Simulation summary

compound & symmetry & system & theory & DC dielectric constant specified in the AMSET settings & effective polar phonon energy [meV] \\
\hline
orthorhombic NaInSb4 & Pnma & temperature: 600, bands: hse06, carriers: electrons, doping: 19 & phonons at Γ and the response to a field (r2SCAN) & 18.3 & 11 \\
SrCaPbSe3 & I4mm & temperature: 600, bands: hse06, carriers: electrons, doping: 19 & phonons at Γ and the response to a field (r2SCAN+rVV10) & 32.5 & 20 \\
trigonal silicon carbide & P-3m1 & temperature: 900, bands: hse06, carriers: holes, doping: 19 & phonons at Γ and the response to a field (r2SCAN) & 9.6 & 115 \\
orthorhombic CdSbAs & Pna2_1 & temperature: 900, bands: hse06, carriers: electrons, doping: 19 & phonons at Γ and the response to a field (r2SCAN) & 14.0 & 14 \\